Computed values

Compound	Space group	System	Functional	Calculated smallest direct gap [eV]
CsRbK2Pt2Te4	C2	+1% biaxial strain in the (010) plane, other dimensions held	optB88-vdW	1.204
PbZnO2	P4mm	on the lattice of SnZnO2	HSE06	2.470